Simulation summary

formula; symmetry; functional; largest local moment [μB]; saturation magnetic polarisation Js [T]; modulus of the electron spin polarization P(EF) [%]; energy of the lowest non-ferromagnetic order relative to the ferromagnetic state [meV per magnetic atom]
RhV2O5; C2/c; r2SCAN+U; 1.13; 0.42; 100; 21.9